Al1 Ba2 O6 Sb1 [Fm-3m] by HISS+SOC (remark: without LO-TO splitting) → highest Γ-point phonon frequency 773 cm-1